Calculated properties

Formula & Space group & System & Theory & Remark & Result \\
\hline
TiVO$_{4}$ & P2$_{1}$/m, monoclinic & (010) facet, 9.2 Å film & HSE & - & valence band maximum below the vacuum level 6.59 eV \\
Mn$_{2}$Pd$_{3}$ & I4/mmm, tetragonal & - & MACE-MPA-0 (machine-learned potential) & not the ground state & V/N 15.3 A^3/atom \\
ordered Sn$_{0.0625}$Si$_{0.9375}$ & P3m1, trigonal & neutral Si-site vacancy (VSi) (site 11 of 15), 64-atom cell & GGA-PBEsol & - & electronic density of states near the Fermi level (within about 0.4 eV) 0.110 states/eV per atom \\
MnNiCu$_{2}$ & I$\bar{4}$m2, tetragonal & (100) facet, 3.6 Å film & GGA-PBEsol & doubtful & spin polarisation of the electronic states near the Fermi level -23.82 % \\